formula  space group  functional  result
tetragonal La4BiSb2  I-42d, tetragonal  r2SCAN+rVV10  elastic constant (C11) 99.0 GPa; elastic constant (C12) 22.6 GPa; elastic constant (C13) 23.0 GPa; elastic constant (C33) 99.9 GPa; elastic constant (C44) 23.6 GPa; elastic constant (C66) 22.9 GPa
monoclinic KNaCdO2  C2/m, monoclinic  r²SCAN  electrons per atom (filled shells, K 3p) 6.0; band centre from the valence band top (filled shells, K 3p) -12.69 eV; electrons per atom (filled shells, Cd 4d) 9.9; band centre from the valence band top (filled shells, Cd 4d) -7.16 eV; electrons per atom (filled shells, O 2p) 5.3; band centre from the valence band top (filled shells, O 2p) -1.27 eV
tetragonal Rb2PaI2Cl4  I4/mmm, tetragonal  r2SCAN+rVV10  electrons per atom (filled shells, Rb 4p) 6.0; band centre from the valence band top (filled shells, Rb 4p) -11.86 eV; electrons per atom (filled shells, Pa 6d) 2.3; electrons per atom (filled shells, Pa 5f) 1.9; band centre from the valence band top (filled shells, Pa 5f) -1.48 eV; electrons per atom (filled shells, I 5p) 5.4
triclinic Ba2Sn3Bi4  P-1, triclinic  r2SCAN+rVV10  elastic constant (C11) 67.3 GPa; elastic constant (C12) 31.6 GPa; elastic constant (C13) 25.5 GPa; elastic constant (C22) 63.3 GPa; elastic constant (C23) 26.6 GPa; elastic constant (C33) 39.3 GPa